First-principles data

1. freestanding (-111)-oriented monoclinic HfO2 (P21/c) thin film with a thickness of 5 cation layers, 1 O_ads (peroxide)/44 Å² on each face: r2SCAN+rVV10 (remark: not checked against measurements; rough) E(triplet) − E(singlet) 3.7 eV
2. slab model of the antipolar orthorhombic Pbca ZrO2 (100) surface (free-standing, 6 cation layers), indices referred to a 10.1 × 5.3 × 5.1 Å cell, 2 O adsorbed as peroxide per 27 Å² surface cell on each side: r2SCAN+rVV10 (remark: not checked against measurements; rough) E(triplet) − E(singlet) 3.1 eV
3. free-standing Hf0.5Zr0.5O2 slab (parent phase: polar orthorhombic Pca21, orientation: (100), cation layers: 6), polar c axis, alternating Hf and Zr planes, 1 O adsorbed as peroxide on each surface per 26 Å² cell: r2SCAN+rVV10 (remark: not checked against measurements; rough) E(triplet) − E(singlet) 3.9 eV